r2SCAN molecular dynamics predicts that one impact of a neutral 25 eV Ar atom on hydroxylated monoclinic HfO2(-111), with 2.3 terminal OH and 2.3 bridging OH per nm², after 4.6 exchanges per nm² of OH for Cl (incident along the normal, aimed at a point 0.1 Å from the highest Hf atom, on a line that passes 1.97 Å from Cl 1.2 Å above the top and 0.10 Å from Hf 0.3 Å below the top, slab at 0 K, depths below the host's highest atom, negative above it) (remark: the total energy wasn't well conserved; one trajectory, not a mean) has a projectile kinetic energy Ek at time 36.3 fs of 2.43 eV, a projectile kinetic energy Ek at time 47.8 fs of 10.20 eV, a projectile kinetic energy Ek at time 57 fs of 10.63 eV, a projectile kinetic energy Ek at time 66 fs of 10.71 eV and a projectile kinetic energy Ek at time 75.1 fs of 10.70 eV.